Simulation summary

Formula, Functional, Remark, Activation barrier from the separately adsorbed reactants [eV]
the reaction CuI* + Al* → AlI* + Cu* on Cu(111), r²SCAN+rVV10//rev-vdW-DF2, "the same calculation in rev-vdW-DF2 missed its lab check; the saddle is only one stage's, and another may be higher; a lower minimum lies just before the saddle; DFT didn't follow the whole path; the top lies below the separated reactants or products", -0.06